First-principles data

1. CuLuTe2 (space group No. 156), temperature: 600, bands: hse06, carriers: electrons, doping: 20: AMSET without the carriers' screening of phonons (r²SCAN's bands fitted to HSE06's, with spin-orbit coupling) AMSET electron drift mobility at T = 600 K 27 cm²/(V s), electron mobility μ_e at 600 K along the second-highest-mobility axis (AMSET) 40 cm²/(V s), relative contribution of polar optical phonons to electron scattering in the pure crystal at 600 K 91 %, polar optical phonon scattering rate of electrons in the pure crystal at 600 K 121.6 per ps, μ_e (n = 10²⁰ cm⁻³, T = 600 K, AMSET) 23 cm²/(V s), AMSET-calculated electronic conductivity at 600 K for electron doping of 10²⁰ cm⁻³ 364 S/cm
2. InScSe2 (space group No. 166), temperature: 600, bands: hse06, carriers: electrons, doping: 19: AMSET without the carriers' screening of phonons (r²SCAN's bands fitted to HSE06's, with spin-orbit coupling) AMSET electron drift mobility at T = 600 K 9 cm²/(V s), electron mobility μ_e at 600 K along the second-highest-mobility axis (AMSET) 9 cm²/(V s), relative contribution of polar optical phonons to electron scattering in the pure crystal at 600 K 94 %, polar optical phonon scattering rate of electrons in the pure crystal at 600 K 253.3 per ps, AMSET carrier mobility at an n-type doping level of 10¹⁹ cm⁻³ and T = 600 K 9 cm²/(V s), electrical conductivity at an electron concentration of 10¹⁹ cm⁻³ and 600 K (AMSET) 14 S/cm
3. AgScTe2 (space group R-3m), temperature: 600, bands: hse06, carriers: electrons, doping: 19: AMSET without the carriers' screening of phonons (r²SCAN's bands fitted to HSE06's, with spin-orbit coupling) AMSET electron drift mobility at T = 600 K 9 cm²/(V s), electron mobility μ_e at 600 K along the second-highest-mobility axis (AMSET) 9 cm²/(V s), relative contribution of polar optical phonons to electron scattering in the pure crystal at 600 K 93 %, polar optical phonon scattering rate of electrons in the pure crystal at 600 K 213.5 per ps, AMSET carrier mobility at an n-type doping level of 10¹⁹ cm⁻³ and T = 600 K 9 cm²/(V s), electrical conductivity at an electron concentration of 10¹⁹ cm⁻³ and 600 K (AMSET) 15 S/cm